DFT results

[RPBE//rev-vdW-DF2] cyclo[CH(O)CHCHCH2CHCH]* + * → cyclo[CH(O)CHCHCHCHCH]* + H* over Rh(100) (remark: not checked against measurements): reaction energy for separately adsorbed reactants and products = -0.22 eV
[optB88-vdW//rev-vdW-DF2] SiH4* + I* → SiH3* + HI* on Si-terminated Mo3Si(110) with an I precoverage of 5.9 per nm², cell cross-section 1.35 nm^2 (remark: not checked against measurements; an adsorbed state may be short-lived): reaction energy for separately adsorbed reactants and products = 0.57 eV
[RPBE//rev-vdW-DF2] reaction tmeda* → CH3N(CH2)CH2CH2N(CH3)CH3* + H* on Al-terminated NiAl(100), tmeda: tetramethylethylenediamine (remark: not checked against measurements): reaction energy for separately adsorbed reactants and products = -0.55 eV
[PBE0-D3(BJ) on r2SCAN+rVV10 geometries] non-crystalline SiO2 of normal mass density from a bond-switching simulation, reaction Si-O + HBr → Si-Br + H-O of one molecule with one Si-O bond, mean from a sample of 3 typical bonds (remark: the same calculation in r2SCAN+rVV10 missed its lab check on reaction energies; the glass is a bond-switching model; at some sites the attacked bond doesn't fully break): ΔEr with respect to the isolated gas molecule and the empty glass host (exothermic if < 0) = 1.41 eV
[rev-vdW-DF2 on r2SCAN+rVV10 geometries] GeSe with an amorphous structure, reaction Ge-Se + H2 → Ge-H + H-Se of one molecule with one Ge-Se bond, a single typical 2.52 Å bond between the attacked Ge (bound to 3 Se) and the leaving Se (bound to 2 Ge, bond angle 109°) (remark: the same calculation in r2SCAN+rVV10 missed its lab check on reaction energies; a learned potential made the glass; the attacked bond doesn't fully break; includes a lasting rearrangement of the glass): ΔEr with respect to the isolated gas molecule and the empty glass host (exothermic if < 0) = 1.21 eV
[rev-vdW-DF2] the reaction CH2C(O)CHC(O)O* → CHC(O)CHC(O)O* + H* on Pt(111) (remark: not checked against measurements): reaction energy for separately adsorbed reactants and products = 0.31 eV
[r2SCAN+rVV10] Si(110), with one F on each top Si atom, etch step (*Si)(*SiF)2SiF + F2(g) → (*SiF)2SiF2 + *SiF (F2 breaking the Si-Si back bond), 1.25 nm² cell (remark: not checked against measurements): relative energy of the product (separated reactants = 0) = -7.43 eV
[r2SCAN on r2SCAN+rVV10 geometries] Sc2O3 with an amorphous structure, reaction Sc-O + HF → Sc-F + H-O of one molecule with one Sc-O bond, mean from a sample of 3 typical bonds (remark: the same calculation in r2SCAN+rVV10 missed its lab check on reaction energies; a learned potential made the glass; the search is unsure in glasses with a metal; many such bonds gave no path; at some sites the attacked bond doesn't fully break; at some sites it includes a lasting rearrangement of the glass): ΔEr with respect to the isolated gas molecule and the empty glass host (exothermic if < 0) = -0.17 eV
[HSE06-D3(BJ)//r2SCAN+rVV10 with a ωB97M-V cluster correction] amorphous Si3N4 slab bearing 4.3 NH2 and 4.3 NH per square nanometer of surface, etch step (*N)SiF3 + HF(g) + HF(g) → *NH + HF(g) + SiF4(g) (HF breaking the last Si-N back bond, with a second HF as the proton's relay; once the site has reacted with 2 HF; the site also has a dative bond to *NH2), Si site, nearest neighbors before the step: F 1.61 Å, F 1.61 Å, F 1.63 Å, N 1.73 Å, N 2.15 Å, bond broken: 1.73 Å, cell area: 1.16 nm² (remark: not checked against measurements; its edge-sharing tetrahedra may be unusually reactive; one patch of a glass that a learned potential made; one site of one small amorphous model; the surface is metastable, as it has a lower form): ΣE(isolated products) − ΣE(isolated reactants) = -0.39 eV
[r2SCAN+rVV10] amorphous ZrO2, reaction Zr-O + CH3OH → Zr-OCH3 + H-O of one molecule with one Zr-O bond, at one 2.38 Å bond picked as typical, with the attacked Zr bonded to 6 O, and the leaving O to 4 Zr at angles of 86°, 92° and 92° to the bond (remark: this method missed its lab check on reaction energies; a learned potential made the glass; other bonds change too; the search is unsure in glasses with a metal; the molecule splits at another bond first): ΔEr with respect to the isolated gas molecule and the empty glass host (exothermic if < 0) = 2.17 eV
[rev-vdW-DF2] the reaction Al(CH3CH(CH2)CH3)(iPr-amd)* → Al(iPr-amd)* + CH3CH(CH2)CH3* on Al-terminated Ni2Al3(10-11), iPr-amd: N,N'-diisopropylacetamidinate (remark: this method puts whole depositions too far uphill): reaction energy for separately adsorbed reactants and products = 0.27 eV
[rev-vdW-DF2 on r2SCAN+rVV10 geometries] LaAlO3 with an amorphous structure, reaction La-O + CH3OH → La-OCH3 + H-O of one molecule with one La-O bond, one La–O bond (2.45 Å, chosen for a low saddle-point energy), La under attack 7-fold coordinated by O, leaving O shared by 1 Al and 2 La at 96° and 122° to the bond (remark: the same calculation in r2SCAN+rVV10 missed its lab check on reaction energies; a learned potential made the glass; other bonds change too; the search is unsure in glasses with a metal; the molecule falls apart with no barrier; the attacked bond doesn't fully break; includes a lasting rearrangement of the glass): ΔEr with respect to the isolated gas molecule and the empty glass host (exothermic if < 0) = 0.08 eV